Computed values

monoclinic ordered IrAs₀.₅P₁.₅ [P2₁, #4] by r2SCAN+rVV10 -> volume 15.8 Å³/atom